DFT results

## CH3 on the methylcyclopentadienyl-modified Ru(0001) slab (initial MeCp surface density 1.9 per nm²), lateral cell area: 1.59 nm²
optB88-vdW//rev-vdW-DF2 results
remark: the same calculation in rev-vdW-DF2 missed its lab check on clean surfaces; the clean surface's cell may differ in width
adsorption energy penalty vs. the clean surface (positive = weaker binding): 0.13 eV

## N2H4 coadsorbed with acac on Ir(111) (acac preadsorbed at 1.9 nm⁻²), 1.61 nm² cell, acac: acetylacetonate
r2SCAN+rVV10//rev-vdW-DF2 results
remark: the same calculation in rev-vdW-DF2 missed its lab check on clean surfaces; the clean surface's cell may differ in width
adsorption energy penalty vs. the clean surface (positive = weaker binding): 0.18 eV

## Rh(C2H4)2(acetylacetonato) complex on Rh(111) pre-dosed with 7.6 O per nm², 1.57 nm² cell, acac: acetylacetonate
r2SCAN+rVV10//rev-vdW-DF2 results
remark: the same calculation in rev-vdW-DF2 missed its lab check on clean surfaces; it may split as it lands; the layer has a lower arrangement that the search missed; the slab's lower magnetic state isn't used; it binds differently on the clean surface
adsorption energy penalty vs. the clean surface (positive = weaker binding): 1.23 eV